Calculated properties

Formula	Space group	Case	Theory	Remark	Result
BaSr2RhO5	Immm	(100) surface, 7.6 Å film	optPBE-vdW	-	DOS near E$_{F}$ (about ±0.2 eV) 0.440 states/eV per atom; near-E$_{F}$ spin polarization -83.10 %; maximum spin magnetic moment on a single atom 0.701 μ_B
(1 0 0) monoclinic Cu$_{9}$Ag surface	C2/m	16.2 Å thick film	vdW-DF3-opt2	doubtful: it includes the strain energy of another functional's geometry	surface energy 1.8 J/m²
tetragonal Al$_{3}$Pd$_{12}$Nb	P4/mmm	-	MS1	-	DOS near E$_{F}$ (about ±0.4 eV) 0.537 states/eV per atom
monoclinic Zn$_{6}$AuPt$_{2}$	C2/m	-	PBEsol	without LO-TO splitting	highest-frequency Γ mode without LO–TO splitting 196 cm^-1
monoclinic Ga$_{5}$ZnAg$_{6}$	C2/m	neutral vacant Ga site (Va$_{\mathrm{Ga}}$) (next to 6 Ag, 5 Ga and 1 Zn), 36-atom supercell, referenced to the pure elements	HSE06	doubtful: it includes the strain energy of another functional's geometry	defect formation energy 0.4 eV
In4AlGa7P6As6	P1	-	PBE0	doubtful: it includes the strain energy of another functional's geometry	mixing energy relative to In$_{2}$Ga$_{4}$P$_{3}$As$_{3}$ and In$_{2}$Al$_{4}$P$_{3}$As$_{3}$ in the P1 structure 1.903 meV atom⁻¹
(1 1 0) monoclinic GaIr$_{2}$Ti$_{8}$ surface	C2/m	8.2 Å thick film	r2SCAN	-	work function φ 3.4 eV
trigonal MoW$_{9}$Ta$_{2}$	P-3m1	-	r2SCAN	-	volume per atom 16 Å³/atom